Simulation summary

compound	case	method	remark	infrared intensity (per cell, field normal to the surface) [km/mol]
OH-terminated α-cristobalite SiO₂(101) with 4.9 single Si-OH groups per nm²	band of the antisymmetric C-H stretch of CH3 bonded to Al (2 modes per cell) at the reacting site after the step O-SiMe3* + AlMe2(OiPr) → O-AlMe(OiPr)* + SiMe4 (earlier: SiMe3(NMe2) binds at O-H and loses NMe2 as HNMe2), 1.6 nm² cell	DFT (PBEsol)	not checked against measurements; the product may have lower forms	2.9
Si(110), with one H on each top Si atom	band of the Si-H stretch of SiH bonded to three Si (3 modes per cell) at the reacting site before the step Si-H* + SiMe3(NMe2) → Si-SiMe3* + HNMe2, 1.3 nm² cell	r2SCAN+rVV10	not checked against measurements	31